DFT results

| Formula | Method | d(La-C) to the leaving ligand in the reactant [angstrom] | Wiberg-Mayer bond order to the leaving group (total) | Relaxed force constant of the dissociating bond [N/m] | Bader charge of the leaving ligand in the reactant [e] | Electronic dissociation energy with fragments kept at their geometries in the reactant [kJ mol⁻¹] |
|---|---|---|---|---|---|---|
| the gas-phase reaction LaMe3 → LaMe2 + Me | PBE0-D3(BJ) | 2.460 | 0.88 | 121 | -0.63 | 302 |